Computed values

With r2SCAN ΔSCF on r2SCAN+rVV10 geometries, we obtain for an O atom (in C7H9MgO3; bonded to C and O; one of 2 alike) of the adsorbed product of the step O-Mg(EtCp)* + O3 → O-Mg(EtCpO3)* (earlier: Mg(EtCp)2 binds at O-H and loses EtCp as EtCpH) on (101) surface of α-cristobalite SiO<sub>2</sub> with a single-silanol density of 4.9 nm⁻² (coverage 0.61 × 10¹⁴ cm⁻²) (remark: not checked against measurements; the product may have lower forms) an initial-state contribution to the O 1s core-level shift relative to O bonded to O in gas-phase O<sub>3</sub> of -2.06 eV.